Simulation summary

According to r2SCAN+rVV10, an isolated Co atom on Cu(100) precovered with 1/4 monolayer of N (remark: this method missed its lab check on metal adatoms; the added element's arrangement is assumed; one such structure, met by chance) has an adsorption energy from the free atom, once it has entered or rearranged the surface of -3.498 eV.